## single Ir adatom at an A-type step on Ir(111) with 50% Cu in the edge row, at every other site
transition-state theory on RPBE with r2SCAN+rVV10's prefactor results
remark: the same calculation in r2SCAN+rVV10 missed its lab check on barriers; the added element's arrangement is assumed
Γ_hop per path on the terrace at 25 °C: 1300 s⁻¹
Γ_hop per path on the terrace at 100 °C: 97000 s⁻¹
Γ_hop per path on the terrace at 250 °C: 1.4e+07 s⁻¹
Γ_hop per path on the terrace at 400 °C: 2.1e+08 s⁻¹

## shorted thin-film capacitor of wurtzite-structured Al0.67Sc0.33N(0001) with Hf-terminated HfN(111) as top and bottom electrodes, 8 cation layers thick, ordered alloy with minority cations in zigzag chains, rock-salt HfN strained to match the film, abrupt interfaces, single domain
RPBE on r2SCAN+rVV10 geometries results
remark: the same calculation in r2SCAN+rVV10 missed its lab check; a band edge is near the Fermi level in r2SCAN+rVV10, so carriers may spill into the film; includes any change in the interface's bonding
change in electron Schottky barrier height on polarization reversal (P away from minus toward the electrode): 0.42 eV

## ordered Hf0.5Zr0.5O2 in Pc, no. 7, O_i–W_Hf complex, polar orthorhombic phase, Hf and Zr in alternate (001) planes, charge 0, on the O site with 2 Hf at 2.04 to 2.13 Å and 1 Zr at 2.17 Å, atom: W with 7 O at 1.84 to 2.22 Å, part of the defect
r2SCAN meta-GGA results
QTAIM atomic charge of W in the ground state: 3.01 e

## antipolar orthorhombic (Pbca) ZrO2 doped with 6.25 cat.% Al, charge-compensated by oxygen vacancies on 1.56% of the O sites, +3% biaxial strain relative to the polar phase's (001) plane, lowest-energy orientation for this phase, one Zr30Al2O63 SQS cell
HSE06 on r2SCAN+rVV10 geometries results
remark: not checked against measurements
theoretical VBM–CBM gap (counting any defect levels): 5.12 eV